DFT results

At the r2SCAN+rVV10 level, CaTl₂Br₄ (space group No. 12) (remark: doubtful: it relaxed to a cell whose proportions differ from the given one's by over 8%) shows a hole conductivity effective mass (directional harmonic mean) of 1.108 m₀.
According to rev-vdW-DF2, YAuOSe (space group No. 67) (remark: doubtful) has a hole conductivity effective mass (directional harmonic mean) of 0.309 m₀.
According to DFT (PBEsol), BiSbNb₂O₈ (space group No. 8) has a hole conductivity effective mass (directional harmonic mean) of 2.379 m₀ and a frequency of the highest optical mode at Γ in the computed cell of 880.4 cm⁻¹.
At the optB88-vdW level, La2SnSe4 (space group C2/m) shows a hole conductivity effective mass (directional harmonic mean) of 0.670 m₀.